Simulation summary

formula & case & theory & remark & result \\
\hline
SiO$_2$ on Si$_{0.75}$Ge$_{0.25}$(110) biaxially strained to the Si lattice constant & Si atom (bonded to 2 O at 1.60 to 1.62 Å, 1 Cl at 2.03 Å and 1 Si at 2.32 Å; bonded to the added Cl; 1.3 Å into the amorphous SiO2 from the interface) at a Si dangling bond (backed by two O and one Si) with added Cl (charge 0; 1.8 Å into the amorphous SiO2 from the interface) in a stack & HSE06 ΔSCF & atoms' shifts narrowly missed their lab check; one small model of the interface; the frozen core made Si's shifts 12% too large in test molecules; includes this model's interface dipole & Si 2p XPS peak shift towards higher binding energy from the mean peak position inside defect-free Si$_{0.75}$Ge$_{0.25}$ 2.54 eV \\
slab of GaN with Si$_3$N$_4$-covered polar faces & Si atom (bonded to 4 N at 1.70 to 1.80 Å; 1.8 Å from the defect's centre; 2.6 Å into the amorphous Si3N4 from the interface at the Ga face (0001) of GaN) at an N dangling bond (backed by two Si) (charge -1; 3.2 Å into the amorphous Si3N4 from the interface at the Ga face (0001) of GaN) in a stack & r2SCAN ΔSCF on HSE06 geometries & atoms' shifts narrowly missed their lab check; one small model of the interface; the defect has rebonded away from its first site; the frozen core made Si's shifts 12% too large in test molecules & Si 2p binding energy shift relative to the average inside the defect-free amorphous Si$_3$N$_4$ -0.64 eV \\
Si$_{0.75}$Ge$_{0.25}$(001) channel strained to Si with HfO$_2$/SiO$_2$ as gate dielectric & Si atom (bonded to 1 O at 1.63 Å, 1 C at 1.86 Å and 2 Ge at 2.37 Å; bonded to the added C; 0.4 Å into the Si0.75Ge0.25 from the Si0.75Ge0.25/SiO2 interface at the channel's lower face) at a Si dangling bond (backed by two Ge and one O) with added CH3 (charge 0; 1.1 Å into the amorphous SiO2 from the Si0.75Ge0.25/SiO2 interface at the channel's lower face) in a stack & HSE06 ΔSCF & atoms' shifts narrowly missed their lab check; one small model of the interface; the alloy is an ordered stand-in; the frozen core made Si's shifts 12% too large in test molecules & Si 2p XPS peak shift towards higher binding energy from the mean peak position inside defect-free Si$_{0.75}$Ge$_{0.25}$ 0.97 eV \\
pseudomorphic Si$_{0.5}$Ge$_{0.5}$/Si(001) & Si atom (bonded to 4 Si at 2.35 to 2.62 Å; 2.1 Å from the defect's centre; 0.7 Å into the Si from the interface) at a Si vacancy (charge -2; 2.0 Å into the Si from the interface) in a stack & PBEsol ΔSCF on HSE06 geometries & atoms' shifts narrowly missed their lab check; one small model of the interface; the frozen core made Si's shifts 12% too large in test molecules & change in the same atom's Si 2p binding energy on introducing the defect -0.73 eV; Si 2p core-level shift in the initial-state approximation, with respect to the same atom in the absence of the defect -0.55 eV; Si 2p chemical shift due to final-state effects, relative to the same atom in the defect-free system -0.18 eV \\
Si4O5N2 on Si(001) & Si atom (bonded to 2 O at 1.63 Å and 2 N at 1.71 to 1.78 Å; bonded to the added O; 4.1 Å into the amorphous Si4O5N2 from the interface) at a Si dangling bond (backed by two N and one O) with added OH (charge 0; 4.2 Å into the amorphous Si4O5N2 from the interface) in a stack & PBEsol ΔSCF on HSE06 geometries & atoms' shifts narrowly missed their lab check; one small model of the interface; the frozen core made Si's shifts 12% too large in test molecules; includes this model's interface dipole & Si 2p BE shift (zero at the mean line inside defect-free Si) 3.19 eV; Si 2p core-level shift in the initial-state approximation, relative to the average for atoms inside the silicon in the absence of the defect 1.45 eV; Si 2p XPS shift, screening part (ref. average peak position inside defect-free silicon) 1.74 eV \\
nitrided SiO2 on the polar faces of 4H-SiC & Si atom (bonded to 4 C at 1.86 to 1.95 Å; 2.5 Å from the defect's centre; 0.7 Å into the 4H-SiC from the interface at the Si face (0001) of 4H-SiC) at interstitial H (charge 0; spin moment 1 μB; 1.1 Å into the amorphous SiO2 from the interface at the Si face (0001) of 4H-SiC) in a stack & HSE06 ΔSCF & atoms' shifts narrowly missed their lab check; one small model of the interface; the mean of any spin-split line; the frozen core made Si's shifts 12% too large in test molecules & change in the same atom's Si 2p binding energy on introducing the defect -0.08 eV \\
SiO2 on Si(001) (model 2) & Si atom (bonded to 2 O at 1.60 to 1.62 Å, 1 H at 1.69 Å and 1 Si at 2.26 Å; bonded to the added H; 0.4 Å into the amorphous SiO2 from the interface) at interstitial H (charge +1; 0.3 Å into the Si from the interface) in a stack & HSE06 ΔSCF & atoms' shifts narrowly missed their lab check; one small model of the interface; the frozen core made Si's shifts 12% too large in test molecules; includes this model's interface dipole & Si 2p BE shift (zero at the mean line inside defect-free Si) 2.97 eV \\
slab of Al$_{0.25}$Ga$_{0.75}$N with Si$_3$N$_4$-covered polar faces & Si atom (bonded to 4 N at 1.68 to 1.89 Å; 3.3 Å from the defect's centre; 5.0 Å into the amorphous Si3N4 from the interface at the N face (000-1) of Al0.25Ga0.75N) at an N vacancy (charge +3; 3.7 Å into the amorphous Si3N4 from the interface at the N face (000-1) of Al0.25Ga0.75N) in a stack & HSE06 ΔSCF & atoms' shifts narrowly missed their lab check; one small model of the interface; includes a wider rearrangement of the stack; atoms move off their sites; a bond of the stack has broken; the frozen core made Si's shifts 12% too large in test molecules & change in the same atom's Si 2p binding energy on introducing the defect 1.37 eV \\